Crystal & System & Method & E_def,surf [eV] & Adsorbate deformation energy [eV] & Interaction energy of the deformed adsorbate and surface [eV] & Nonlocal dispersion contribution to the adsorption energy [eV] \\
\hline
Mo(CO)₆ adsorbed on unsupported graphene & intact molecule, surface coverage 0.77 nm^-2 & r2SCAN+rVV10 & 0.00 & 0.01 & -0.42 & -0.30 \\